First-principles data

formula; system; method; remark; shift on doping of the fourth-lowest level into which the valence band edge splits (minority spin) [eV]; spectral weight of the fourth-lowest level into which the valence band edge splits (minority spin) [%]
InAlP2 (P-4m2) with 1.56% Ge substitution for P (3.4×10²⁰ cm⁻³); ordered alloy, periodic array of neutral dopants, at the undoped r2SCAN lattice, no spin-orbit coupling; DFT (r2SCAN); not checked against measurements; 0.570; 12